Calculations on an O atom (bonded to 1 In and 3 Zn; 3.84 Å from the defect) at an O vacancy (charge +2; the missing O was bonded to 2 In and 2 Zn; nearest metals Zn at 2.0 Å, In at 2.4 Å, Zn at 2.6 Å, In at 2.9 Å and Zn at 3.3 Å) in amorphous In-Zn oxide (In:Zn = 1:5) with HSE06 on r²SCAN geometries (remark: such values missed their lab check; a learned potential made the glass) yield a ¹⁷O QCC (C_Q) of 2.59 MHz.